DFT results

Formula	Space group	Case	Functional	Energy relative to the unstrained structure [meV per atom]	Uniaxial normal stress (compression negative) [GPa]
orthorhombic CoNiGeSi	Pmc21, #26	uniaxial strain ε = +1.5% along [100]	PET-MAD-S 1.6 (machine-learned potential)	0.872	1.530